Calculated properties

crystal, case, theory, remark, bare-substrate work function [eV]
bare Al(111) surface, "ordered monolayer of the sulfonic acid C12H26O3S (R-SO3H → RSO3* + ½ H2, R = dodecyl), 3.63 molecules/nm², 1 per cell", BEEF-vdW on rev-vdW-DF2 geometries, not checked against measurements, 4.28
bare Ir(111) surface, "ordered monolayer of the thiol C10H5F17S (R-SH → RS* + ½ H2, R = 1H,1H,2H,2H-perfluorodecyl), 3.14 molecules/nm², 2 per cell", BEEF-vdW on rev-vdW-DF2 geometries, not checked against measurements, 5.72